DFT results

According to r²SCAN+rVV10, CoP3 in Im-3 has a ΔEf of -0.53 eV atom⁻¹. In the lab, it shows a formation enthalpy of -65 kcal/mol (298 K).

According to r²SCAN+U, Na2NiTiO4 in P2/m has a ΔEf of -2.30 eV atom⁻¹.

According to r²SCAN+rVV10, K3InAs2 in Ibam has a ΔEf of -0.60 eV atom⁻¹.

According to DFT (r2SCAN), Ag16BiMg8Ga7F56 in C2/m has a ΔEf of -2.53 eV atom⁻¹.